Simulation summary

a tetragonal Ta2Ru3IrAl2(110) slab (P4mm, no. 99) (6.5 Å thick layer) was studied in r2SCAN, where its WF equals 4.7 eV.
a cubic TiFeCuAl(110) slab (F-43m, no. 216) (16.6 Å thick layer) was studied in LDA, where its WF equals 4.5 eV.
Within PBEsol, the (010) surface of IrGaAl4 (I41/amd) (4.2 Å film) is found to have a WF of 4.4 eV.
a monoclinic MnNi3Ga(010) slab (C2/c, no. 15) (12.9 Å thick layer) was studied in HSE06 (remark: doubtful), where its WF equals 3.8 eV.
a hexagonal Y3Ag3Si2Ge(10-10) slab (P-62m, no. 189) (18.1 Å thick layer) was studied in MS-PBEl, where its WF equals 2.6 eV.
an orthorhombic ScPt2Si(010) slab (Cmcm, no. 63) (14.6 Å thick layer) was studied in vdW-DF-cx, where its WF equals 3.2 eV.
A (311) thin film of platinum dialuminide (≈7-Å-thick layer) was studied in LDA, where its WF equals 4.7 eV.
a tetragonal ordered In0.8Al0.2As(100) slab (I-4, no. 82) (4.7 Å thick layer) was studied in BEEF-vdW (remark: doubtful), where its WF equals 4.5 eV.
Within PBEsol, a tetragonal SrIrBN(100) slab (P4/nmm, no. 129) (5.6 Å thick layer) is found to have a WF of 3.7 eV.
Within HSEsol+SOC, an orthorhombic MoPt2(100) slab (Immm, no. 71) (8.2 Å thick layer) is found to have a WF of 5.0 eV.
The (110) surface of Fe4ZnGa (C2/m) (10.5 Å film) was studied in PBEsol, where its WF equals 4.1 eV.
a tetragonal Ti5Ru4Al(110) slab (P4/mmm, no. 123) (4.3 Å thick layer) was studied in r2SCAN, where its WF equals 4.3 eV.
a rhombohedral NiAgCu2(11-20) slab (R-3m, no. 166) (3.9 Å thick layer) was studied in HSE06 (remark: doubtful), where its WF equals 4.2 eV.
Within PBEsol, a rhombohedral Pt2PdIn4(10-11) slab (R-3m, no. 166) (7.2 Å thick layer) is found to have a WF of 4.3 eV.
Within HSE12s, a tetragonal Mg4CuZn(100) slab (I422, no. 97) (16.4 Å thick layer) is found to have a WF of 3.5 eV.
a tetragonal RhNi4Cu4(110) slab (I4/mmm, no. 139) (10.7 Å thick layer) was studied in PBEsol, where its WF equals 4.9 eV.